Simulation summary

Formula  Space group  System  observed  Functional  Result
B1 SrO  -  -  refractive index 1.87 (rock-salt, at 589 nm)  an independent-particle absorption spectrum (r2SCAN, shifted to HSE06's gap)  birefringence Δn at 589 nm 0.000; refractive index n (λ = 589 nm) 1.86; computed absorption onset relative to the band gap 0.10 eV
Na₃NbS₄  No. 121  -  -  an independent-particle absorption spectrum (r2SCAN, shifted to HSE06's gap)  birefringence Δn at 589 nm 0.014; refractive index n (λ = 589 nm) 2.13; computed absorption onset relative to the band gap 0.26 eV
SnSbSF₃  No. 1  -  -  an independent-particle absorption spectrum (r2SCAN, shifted to HSE06's gap)  birefringence Δn at 589 nm 0.222; refractive index n (λ = 589 nm) 2.17; computed absorption onset relative to the band gap 0.11 eV
YOBr₃  No. 36  -  -  an independent-particle absorption spectrum (r2SCAN+rVV10, shifted to HSE06's gap)  birefringence Δn at 589 nm 0.790; refractive index n (λ = 589 nm) 2.20; computed absorption onset relative to the band gap 0.81 eV
delafossite CuInO₂  -  -  -  an independent-particle absorption spectrum (r2SCAN+rVV10, shifted to HSE06's gap)  birefringence Δn at 589 nm 0.202; refractive index n (λ = 589 nm) 2.15; computed absorption onset relative to the band gap 1.41 eV
monoclinic NaSbS₂  -  -  -  an independent-particle absorption spectrum (r2SCAN+rVV10, shifted to HSE06's gap)  birefringence Δn at 589 nm 0.488; refractive index n (λ = 589 nm) 3.25; computed absorption onset relative to the band gap 0.33 eV
Hg₂CdSnF₆  No. 58  -  -  an independent-particle absorption spectrum (r2SCAN, shifted to HSE06's gap)  birefringence Δn at 589 nm 0.214; refractive index n (λ = 589 nm) 1.98; computed absorption onset relative to the band gap 0.08 eV
gamma-SnF₂  -  -  -  an independent-particle absorption spectrum (r2SCAN+rVV10, shifted to HSE06's gap)  birefringence Δn at 589 nm 0.031; refractive index n (λ = 589 nm) 1.90; computed absorption onset relative to the band gap 0.70 eV
TiSnOF₄  No. 75  -  -  an independent-particle absorption spectrum (r2SCAN, shifted to HSE06's gap)  birefringence Δn at 589 nm 0.225; refractive index n (λ = 589 nm) 1.80; computed absorption onset relative to the band gap 0.22 eV
Hg₃Ta₂O₂F₈  No. 1  -  -  an independent-particle absorption spectrum (r2SCAN+rVV10, shifted to HSE06's gap)  birefringence Δn at 589 nm 1.728; refractive index n (λ = 589 nm) 2.56; computed absorption onset relative to the band gap 0.03 eV
NaSbO₂  No. 15  -  -  an independent-particle absorption spectrum (r2SCAN, shifted to HSE06's gap)  birefringence Δn at 589 nm 0.236; refractive index n (λ = 589 nm) 2.14; computed absorption onset relative to the band gap 0.41 eV
Cs₃TaSe₄  No. 62  -  -  an independent-particle absorption spectrum (r2SCAN+rVV10, shifted to HSE06's gap)  birefringence Δn at 589 nm 0.018; refractive index n (λ = 589 nm) 2.21; computed absorption onset relative to the band gap 0.11 eV
InGaSe₂  No. 160  -  -  an independent-particle absorption spectrum (r2SCAN+rVV10, shifted to HSE06's gap)  birefringence Δn at 589 nm 0.040; refractive index n (λ = 589 nm) 2.97; computed absorption onset relative to the band gap 0.16 eV
AcSeBr  P21/c  -  -  an independent-particle absorption spectrum (r2SCAN, shifted to HSE06's gap)  birefringence Δn at 589 nm 0.116; refractive index n (λ = 589 nm) 2.21; computed absorption onset relative to the band gap 0.08 eV
NbBO₄  No. 141  -  -  an independent-particle absorption spectrum (r2SCAN, shifted to HSE06's gap)  birefringence Δn at 589 nm 0.068; refractive index n (λ = 589 nm) 2.30; computed absorption onset relative to the band gap 0.21 eV
Zn₄Ge₃Mo₃O₁₆  No. 26  -  -  an independent-particle absorption spectrum (r2SCAN, shifted to HSE06's gap)  birefringence Δn at 589 nm 0.400; refractive index n (λ = 589 nm) 2.38; computed absorption onset relative to the band gap 0.02 eV
NaBa₂CuO₄  No. 139  -  -  an independent-particle absorption spectrum (r2SCAN+rVV10, shifted to HSE06's gap)  birefringence Δn at 589 nm 0.315; refractive index n (λ = 589 nm) 2.13; computed absorption onset relative to the band gap 0.54 eV
Nb₉O₂₁(PO₄)  No. 82  -  -  an independent-particle absorption spectrum (r2SCAN, shifted to HSE06's gap)  birefringence Δn at 589 nm 0.019; refractive index n (λ = 589 nm) 2.23; computed absorption onset relative to the band gap 0.57 eV
Na₃AuTe₂  No. 167  gap: own, wavelength: 589, thickness: 500  -  r2SCAN+rVV10  birefringence Δn at 589 nm 0.924
InSnCl₃  No. 36  -  -  an independent-particle absorption spectrum (r2SCAN+rVV10, shifted to HSE06's gap)  birefringence Δn at 589 nm 0.023; refractive index n (λ = 589 nm) 2.41; computed absorption onset relative to the band gap 0.09 eV
Hg₃Ge₃Si₅O₁₇  No. 1  -  -  an independent-particle absorption spectrum (r2SCAN, shifted to HSE06's gap)  birefringence Δn at 589 nm 0.487; refractive index n (λ = 589 nm) 1.83; computed absorption onset relative to the band gap 0.10 eV
BaGe(AsO₄)₂  No. 12  -  -  an independent-particle absorption spectrum (r2SCAN, shifted to HSE06's gap)  birefringence Δn at 589 nm 0.050; refractive index n (λ = 589 nm) 1.77; computed absorption onset relative to the band gap 0.28 eV
SrSb  No. 194  gap: own, wavelength: 589, thickness: 500  -  r2SCAN  birefringence Δn at 589 nm 0.236
SnS  P213  gap: own, wavelength: 589, thickness: 500  -  r2SCAN  birefringence Δn at 589 nm 0.000